Within DFT-PBEsol, δ-AuSn (space group P63/mmc) is found to have a mean density of states in a window of roughly ±0.2 eV centred on EF of 0.317 states/eV per atom, a mean Fermi speed of 11.41 10⁵ m/s and a melting temperature of 628.0 K. When it is measured, the melting point is 418 °C (thermal analysis).
alpha-iron was studied in WC, where its mean density of states in a window of roughly ±0.2 eV centred on EF equals 0.948 states/eV per atom, its mean Fermi speed equals 4.219 10⁵ m/s, its DOS spin polarization near EF equals 43.26 % and its largest on-site spin moment equals 2.109 μB. In the lab, Fe (Im-3m) shows an ordered moment of 2.2 μB (bcc, for Fe, 0 K, neutron diffraction).
Within DFT (r2SCAN), Ca2NbO6Ti (space group P4/mmm) is found to have a mean density of states in a window of roughly ±0.2 eV centred on EF of 0.194 states/eV per atom.
Within BLYP, WC-type molybdenum monocarbide is found to have a mean density of states in a window of roughly ±0.2 eV centred on EF of 0.234 states/eV per atom and a mean Fermi speed of 5.325 10⁵ m/s.
AuCdMg2 (space group Fm-3m) was studied in DFT (LDA), where its mean density of states in a window of roughly ±0.2 eV centred on EF equals 0.276 states/eV per atom and its mean Fermi speed equals 12.95 10⁵ m/s.
rock-salt cerium antimonide ((001) biaxial strain, ε = -2%) was studied in DFT (LDA) (remark: doubtful), where its mean density of states in a window of roughly ±0.2 eV centred on EF equals 4.099 states/eV per atom and its DOS spin polarization near EF equals 95.99 %.
ZrTi2N3 (space group Immm) was studied in r2SCAN+rVV10, where its mean density of states in a window of roughly ±0.2 eV centred on EF equals 0.412 states/eV per atom.
ordered Mg0.25Zn0.75S (space group Pm-3m) (at 10 GPa) was studied in DFT (LDA) (remark: doubtful), where its mean density of states in a window of roughly ±0.2 eV centred on EF equals 0.103 states/eV per atom.